DFT results

Within r²SCAN+rVV10, the reaction [C6H6N]* + Hf(NO3)4 → NO3* + [C6H6N]Hf(NO3)3 at a full inhibitor layer of aniline (bound by aniline + OH* → C6H6N* + H2O; 4.2 per nm²) on amorphous HfO2 with 6.7 OH per nm² (1.19 nm² cell) (remark: not checked against measurements; from a constrained structure, not a true saddle; one patch of a glass that a learned potential made; the true top may be higher) is found to have a transition-state level, with the zero of energy at the separated reactants of 0.92 eV.